When the reaction Si-CH3 + CH3OH → Si-OCH3 + CH4 of one molecule with one Si-CH3 bond in a-SiC:H (42 at.% H, Si40C44H60) (transition state, typical 1.86 Å bond, attacked Si [4 C], leaving C [3 H, 1 Si, 107°, 113° and 114° to the bond]) is calculated with r2SCAN+rVV10 (remark: the glass is a bond-switching model), the imaginary normal-mode frequency with the remainder of the glass matrix immobilized is 947 1/cm, the Si–C distance (attacked atom to leaving atom) is 2.31 angstrom, the distance of the molecule's oxygen atom from the attacked silicon atom is 1.96 angstrom, the distance between the attacking molecule's oxygen and the transferring hydrogen is 1.11 angstrom and the leaving C–transferred H separation is 1.47 angstrom. When the reaction Si-O + H2O → Si-OH + H-O of one molecule with one Si-O bond in amorphous TiSi2O6 network (at one 1.61 Å bond picked for a low transition state, with the attacked Si bonded to 4 O, and the leaving O to 1 Si and 2 Ti at angles of 111° and 138° to the bond, at the transition state) is calculated with r2SCAN+rVV10 (remark: a learned potential made the glass; other bonds change too; the attacked bond doesn't fully break), the imaginary normal-mode frequency with the remainder of the glass matrix immobilized is 56 1/cm, the Si–O distance (attacked atom to leaving atom) is 1.73 angstrom, the distance of the molecule's oxygen atom from the attacked silicon atom is 2.22 angstrom, the distance between the attacking molecule's oxygen and the transferring hydrogen is 2.13 angstrom and the leaving O–transferred H separation is 0.97 angstrom. We ran r2SCAN+rVV10 on the reaction Si-N + H2 → Si-H + H-N of one molecule with one Si-N bond in amorphous Si4O5N2 network (at one 1.84 Å bond picked for a low transition state and for a low product, with the attacked Si bonded to 3 O and 1 N, and the leaving N to 3 Si at angles of 110° and 142° to the bond, at the transition state) (remark: a learned potential made the glass) and found that its imaginary normal-mode frequency with the remainder of the glass matrix immobilized is 472 1/cm, its Si–N distance (attacked atom to leaving atom) is 2.63 angstrom, its d(Si–H) between the attacked atom and the attacking atom from the molecule is 1.85 angstrom, its H–H separation between the attacking and transferring atoms of the molecule is 0.82 angstrom and its leaving N–transferred H separation is 1.77 angstrom. When the reaction B-O + H2S → B-SH + H-O of one molecule with one B-O bond in B/P co-doped amorphous silica (3 B and 2 P per 14 Si, Si28B6P4O75 supercell) (at one 1.36 Å bond picked for a low product, with the attacked B bonded to 3 O, and the leaving O to 1 B and 1 Si at an angle of 149° to the bond, at the transition state) is calculated with r2SCAN+rVV10 (remark: the glass is a bond-switching model), the imaginary normal-mode frequency with the remainder of the glass matrix immobilized is 1080 1/cm, the B–O distance (attacked atom to leaving atom) is 1.57 angstrom, the distance of the molecule's sulfur atom from the attacked boron atom is 2.08 angstrom, the distance between the attacking molecule's sulfur and the transferring hydrogen is 1.62 angstrom and the leaving O–transferred H separation is 1.25 angstrom. When the reaction Ge-Se + H2O → Ge-OH + H-Se of one molecule with one Ge-Se bond in amorphous GeSe network (at one 2.37 Å bond picked as typical, with the attacked Ge bonded to 2 Se and 2 Ge, and the leaving Se to 2 Ge at an angle of 107° to the bond, at the transition state) is calculated with r2SCAN+rVV10 (remark: a learned potential made the glass; the highest of 2 saddles), the imaginary normal-mode frequency with the remainder of the glass matrix immobilized is 35 1/cm, the Ge–Se distance (attacked atom to leaving atom) is 2.96 angstrom, the distance of the molecule's oxygen atom from the attacked germanium atom is 2.01 angstrom, the distance between the attacking molecule's oxygen and the transferring hydrogen is 1.04 angstrom and the leaving Se–transferred H separation is 1.97 angstrom. When the reaction Sn-O + CH3OH → Sn-OCH3 + H-O of one molecule with one Sn-O bond in amorphous SnO2 network (in the transition-state structure for one 1.93 Å bond of the attacked SnO5 unit, selected for a low-energy TS, the leaving O bridging 2 Sn at an angle of 141°) is calculated with r2SCAN+rVV10 (remark: a learned potential made the glass; other bonds change too; the attacked bond doesn't fully break), the imaginary normal-mode frequency with the remainder of the glass matrix immobilized is 838 1/cm, the Sn–O distance (attacked atom to leaving atom) is 2.24 angstrom, the distance of the molecule's oxygen atom from the attacked tin atom is 2.14 angstrom, the distance between the attacking molecule's oxygen and the transferring hydrogen is 1.23 angstrom and the leaving O–transferred H separation is 1.20 angstrom. When the reaction Si-C + CH3OH → Si-OCH3 + H-C of one molecule with one Si-C bond in Si32C16O48H32 supercell representing OSG (SiCOH) with one CH2 bridge per three oxygen bridges (at the top of the barrier for cleaving one typical 1.85 Å bond between the attacked Si center with 2 O and 2 C ligands and a leaving C connected to 2 H and 2 Si at 109, 109 and 110 degrees to that bond) is calculated with r2SCAN+rVV10 (remark: the glass is a bond-switching model), the imaginary normal-mode frequency with the remainder of the glass matrix immobilized is 859 1/cm, the Si–C distance (attacked atom to leaving atom) is 2.17 angstrom, the distance of the molecule's oxygen atom from the attacked silicon atom is 1.86 angstrom, the distance between the attacking molecule's oxygen and the transferring hydrogen is 1.34 angstrom and the leaving C–transferred H separation is 1.28 angstrom. When the reaction Ge-Se + H2S → Ge-SH + H-Se of one molecule with one Ge-Se bond in amorphous GeSe2 network (at one 2.39 Å bond picked as typical, with the attacked Ge bonded to 4 Se, and the leaving Se to 1 Se and 1 Ge at an angle of 102° to the bond, at the transition state) is calculated with r2SCAN+rVV10 (remark: a learned potential made the glass; the highest of 3 saddles), the imaginary normal-mode frequency with the remainder of the glass matrix immobilized is 419 1/cm, the Ge–Se distance (attacked atom to leaving atom) is 3.63 angstrom, the distance of the molecule's sulfur atom from the attacked germanium atom is 2.34 angstrom, the distance between the attacking molecule's sulfur and the transferring hydrogen is 1.40 angstrom and the leaving Se–transferred H separation is 2.28 angstrom. When the reaction Si-H + HCl → Si-Cl + H2 of one molecule with one Si-H bond in silicon-rich amorphous SiN:H network in which H makes up 13% of the atoms (Si52N56H16 cell) (at one 1.5 Å bond picked for a low transition state and for a low product, with the attacked Si bonded to 1 H, 2 N and 1 Si, and the leaving H to 1 Si, at the transition state) is calculated with r2SCAN+rVV10 (remark: the glass is a bond-switching model), the imaginary normal-mode frequency with the remainder of the glass matrix immobilized is 284 1/cm, the Si–H distance (attacked atom to leaving atom) is 1.99 angstrom, the distance of the molecule's chlorine atom from the attacked silicon atom is 3.52 angstrom, the distance between the attacking molecule's chlorine and the transferring hydrogen is 2.05 angstrom and the H···H separation (leaving atom to transferred atom) is 0.80 angstrom. When the reaction P-O + H2S → P-SH + H-O of one molecule with one P-O bond in P-doped silica glass (PSG, atomic P/Si = 1/8, Si32P4O74 supercell) (at one typical 1.58 Å bond of the attacked PO4 unit, leaving O shared by 2 P with a bond angle of 132°, transition-state values) is calculated with r2SCAN+rVV10 (remark: the glass is a bond-switching model; the highest of 2 saddles; a higher saddle may lie on the way), the imaginary normal-mode frequency with the remainder of the glass matrix immobilized is 514 1/cm, the P–O distance (attacked atom to leaving atom) is 1.56 angstrom, the distance of the molecule's sulfur atom from the attacked phosphorus atom is 2.75 angstrom, the distance between the attacking molecule's sulfur and the transferring hydrogen is 1.69 angstrom and the leaving O–transferred H separation is 2.91 angstrom.